First-principles data

Within ωB97M-V/SMD//B3LYP-D4 with no outer waters, the water-solvated [Fe(C$_{6}$H$_{6}$NO$_{6}$)(H$_{2}$O)$_{2}$] complex (distorted octahedral, sextet, ligand bound by 1 amine N and 3 carboxyl O; ligand, in any protonation state: nitrilotriacetate) is found to have a smallest Wiberg bond index for carboxy O atoms bound to Fe of 0.34, a highest WBI among the bonds from Fe to the ligand's carboxyl O atoms of 0.35, a Fe-N(amine) bond order (Wiberg) of 0.24, a lowest Fe–O(H2O) WBI of 0.19 and a highest Wiberg bond index (WBI) between Fe and a coordinated water molecule of 0.21.